First-principles data

Task: estimate the r2SCAN result for tetragonal Ag₃CuS₂ (space group No. 141).
Answer: mean Bader charge (Ag) 0.39 e, mean Bader charge (Cu) 0.38 e and mean Bader charge (S) -0.77 e

Q: What does r2SCAN give for orthorhombic Cu₃ZnGa (space group No. 63)?
A: The width of hyperbolic range is 0.00 eV and the mean interband ε2 from 800 to 2500 nm is 23.

Q: What does r2SCAN give for cubic Dy₆Cu₁₆Al₇ (space group No. 225)?
A: The elastic constant (C11) is 186 GPa, the elastic constant (C12) is 63.6 GPa and the elastic constant (C44) is 60.4 GPa.

Task: estimate the r2SCAN result for hexagonal ScTi₃ (space group No. 194).
Answer: Curie Weiss temperature -30 K

Task: estimate the r2SCAN result for tetragonal Sr₂MgPt₄In₃ (space group No. 115).
Answer: density 9.52 g/cm³

Task: estimate the r²SCAN+rVV10 result for cubic Cs₂NaDyCl₆ (space group No. 225) (remark: 4f levels left out).
Answer: computed least direct gap 5.71 eV

Q: What does r2SCAN give for YCu3Ni4O12 (space group Im-3)?
A: The Curie temperature is 414 K, the mean field temperature is 623 K, the Curie Weiss temperature is 623 K and the magnon bandwidth is 701 meV.

Task: estimate the r2SCAN result for orthorhombic Mn₃Si (space group No. 59).
Answer: magnetisation 0.48 T and spin polarisation at Fermi level 5 %